First-principles data

* AgScS2 in P-3m1, #164: r²SCAN highest polar LO phonon frequency 376 cm-1
* CdGaPS in R3m: r²SCAN theoretical energy gap 1.7 eV
* BaCdO2 in Pnma, #62, at 300 K: r²SCAN upper cut-off frequency enclosing 50% of the integrated spectral thermal conductivity κ(ω) 52 cm-1, upper cut-off frequency enclosing 90% of the integrated spectral thermal conductivity κ(ω) 128 cm-1
* AgAlS2 in Pna21: r²SCAN frequency of the strongest IR mode 444 cm-1, highest infrared intensity among the vibrational modes 398 km/mol, total intensity of the IR-active modes 1470 km/mol, highest polar LO phonon frequency 496 cm-1
* tavorite V(PO4)F: r2SCAN+U and HSE06 ε_inf 3.79, phonon contribution to the static permittivity 11.9, refraction index 1.95, linear birefringence 0.342, below-gap reflectance 0.103, electronic polarizability 9.32 Å³ per formula unit
* RhAs3 in Im-3, #204, hole carriers: r2SCAN+SOC (remark: The undoped crystal's own electrons and holes change the coefficient by 10 μV/K or more up to 10¹⁸ per cm³ at 300 K, up to 10¹⁹ at 600 K and up to 10¹⁹ at 900 K, and the second set's often at heavier doping and lower temperature too. Those values hang on the gap, and on giving electrons and holes the same relaxation time. r2SCAN can close a real gap. HSE06 gives these bands a gap of 0.04 eV) (S²σ/τ)_max at T = 300 K 1.1 ×10¹⁰ W/(m K² s), (S²σ/τ)_max at T = 600 K 3.2 ×10¹⁰ W/(m K² s), (S²σ/τ)_max at T = 900 K 5.7 ×10¹⁰ W/(m K² s)
* olivine-type Ca2SiS4: r²SCAN peak center of the strongest Raman line 398 cm-1, area fraction of the most intense Raman line in per cent 39, Raman efficiency (strongest line) 200 ×10⁻⁹ per cm per sr, Raman scattering efficiency integrated over the whole spectrum 510 ×10⁻⁹ per cm per sr, isotropic average of the electronic dielectric tensor 4.08
* Pr3SbO7 in Cmcm, #63: r²SCAN heat of formation -3.1 eV/atom